Computed values

Crystal  Symmetry  Case  Theory  Heat of formation [eV/atom]  lab value
orthorhombic YPtAl  Pnma  -  r2SCAN  -1.2  -
Ho2Ni2Al  Immm  -  r2SCAN  -0.6  -
trigonal ThSiCl  P-3m1  -  optB86b-vdW  -1.4  -
tetragonal CaZn(CN)₄  P4/nbm  -  r2SCAN  -0.1  -
CoI2  R-3m  -  r2SCAN+rVV10  -0.2  CoI2 (P-3m1): formation enthalpy -88.7 kJ/mol (298 K)
cubic NaAlH₄  P-43m  -  PBE  -0.1  NaAlH4 (I41/a): formation enthalpy -27 kcal/mol, or -0.195 eV/atom (298 K, crystalline)
orthorhombic Rb₃ScP₂  Ibam  -  r2SCAN  -0.8  -
Ba3Fe2O7  Cmcm  -  r2SCAN+U  -2.3  -
tetragonal Mn₃Ni₄Al  P4/mmm  -  r2SCAN  -0.4  -
MoPt3  Pmmm  -  r2SCAN  -0.3  -
orthorhombic BeCr₃O₆  Pmn2₁  -  r2SCAN+U  -2.4  -
WMoCl6  P1  -  r2SCAN+rVV10  -1.2  -
monoclinic Ba₇NiIn₂  C2  nonmagnetic calculation  r2SCAN  -0.1  -
Te8IBr  P1  -  rev-vdW-DF2  0.0  -
trigonal TiSb₂O₆  P3  -  r2SCAN+D4  -2.1  -
RbRu2O5F  I41md  -  r2SCAN  -1.5  -